Simulation summary

formula, symmetry, case, functional, remark, surface formation energy [J m-2]
MnAl4 intermetallic, "I4/m, tetragonal", (231)-oriented surface, r2SCAN meta-GGA, -, 1.14
Ta4GaB (tantalum gallium boride), "P4/nbm, tetragonal", (001)-oriented surface, r2SCAN meta-GGA, -, 2.66
Mo5C2 (molybdenum carbide), "C2/c, monoclinic", (100)-oriented surface, r2SCAN meta-GGA, -, 2.47
Mn3Ga4, C2/m, (31-1) surface, r2SCAN meta-GGA, -, 1.12
KAg2Te2 (potassium silver telluride), "P21/m, monoclinic", (013)-oriented surface, r2SCAN+rVV10, -, 0.44
In2Bi, P63/mmc, (0001) surface, RPBE, -, 0.20
marcasite-type RuSb2 (010), -, -, r2SCAN meta-GGA, -, 1.19
ordered Mg0.75Zn0.25Se (210), "Pmn21, orthorhombic", -, r2SCAN meta-GGA, -, 0.46
Y2MnFeO6 (yttrium manganese iron oxide), "P21/c, monoclinic", (11-3)-oriented surface, r2SCAN meta-GGA, -, 1.26
Y5Mo2O12 (yttrium molybdenum oxide), "C2/m, monoclinic", (11-2)-oriented surface, r2SCAN meta-GGA, -, 1.00
Co3GaSn2 intermetallic, "P6/mmm, hexagonal", (0001)-oriented surface, r2SCAN meta-GGA, -, 1.03
CsI7 (cesium iodide), "Cmcm, orthorhombic", (111)-oriented surface, r2SCAN+rVV10, perhaps lowered by a distortion, 0.13
Cu2ZnO4 (copper zinc oxide), "I41/amd, tetragonal", (105)-oriented surface, r2SCAN+U+rVV10, may be polar, 1.12
Ti4VGa3 intermetallic, "I4/mmm, tetragonal", (116)-oriented surface, r2SCAN meta-GGA, -, 2.12
LaPt2Al2 intermetallic, "P4/nmm, tetragonal", (100)-oriented surface, r2SCAN meta-GGA, -, 1.26
SrCaMgP2 (strontium calcium magnesium phosphide), "Cmc21, orthorhombic", (010)-oriented surface, r2SCAN meta-GGA, -, 0.94
WMnB2 (tungsten manganese boride), "Amm2, orthorhombic", (013)-oriented surface, r2SCAN meta-GGA, -, 3.01
TlSc4Se3 (thallium scandium selenide), "Cmmm, orthorhombic", (010)-oriented surface, r2SCAN meta-GGA, -, 0.56
ZnIn2SnP4, I-4, (001) surface, r2SCAN+rVV10, may be polar, 1.17
NaHgGe (sodium mercury germanide), "P21/c, monoclinic", (011)-oriented surface, r2SCAN meta-GGA, -, 0.42
TaNbV2Ni2 intermetallic, "Amm2, orthorhombic", "(311)-oriented surface, non-spin-polarized", r2SCAN meta-GGA, -, 2.84
La4Pb2Bi intermetallic, "I-42d, tetragonal", (310)-oriented surface, r2SCAN+rVV10, -, 0.98
CdSbP (130), "C2, monoclinic", -, r2SCAN+rVV10, may be polar, 0.63
V6Fe7 intermetallic, "R-3m, rhombohedral", (11-23)-oriented surface, r2SCAN meta-GGA, -, 2.59